Sr2RhZnN (P4/mmm); PBEsol+DMFT; largest long-lived d-shell local moment in the paramagnetic state 0.046 μB; largest instantaneous d-shell magnetic moment 1.136 μB; quasiparticle mass enhancement 1.032
La2CoIr3B4C2 (P-4m2); PBEsol+DMFT; largest long-lived d-shell local moment in the paramagnetic state 0.508 μB; largest instantaneous d-shell magnetic moment 1.484 μB; quasiparticle mass enhancement 1.391
CsRbMgFeH6 (P3m1); PBEsol+DMFT; largest long-lived d-shell local moment in the paramagnetic state 0.034 μB; largest instantaneous d-shell magnetic moment 1.245 μB
PdCo2Pt5Ni2 (P2/m), +2% uniaxial strain along [100]; PBEsol+DMFT; largest long-lived d-shell local moment in the paramagnetic state 1.474 μB; largest instantaneous d-shell magnetic moment 1.880 μB; quasiparticle mass enhancement 2.514
GdCoPbSi2 (Aem2), at 7.5 GPa; PBEsol+DMFT; largest long-lived d-shell local moment in the paramagnetic state 0.072 μB; largest instantaneous d-shell magnetic moment 1.306 μB; quasiparticle mass enhancement 1.100
Li2NiPbO4 (P2/m); PBEsol+DMFT; largest long-lived d-shell local moment in the paramagnetic state 1.885 μB; largest instantaneous d-shell magnetic moment 1.918 μB
VSn4Te10 (P-3m1); PBEsol+DMFT; largest long-lived d-shell local moment in the paramagnetic state 2.507 μB; largest instantaneous d-shell magnetic moment 2.824 μB
orthorhombic copper germanate (Pmma), +1.5% shear strain between [001] and [100]; PBEsol+DMFT; largest long-lived d-shell local moment in the paramagnetic state 0.870 μB; largest instantaneous d-shell magnetic moment 0.944 μB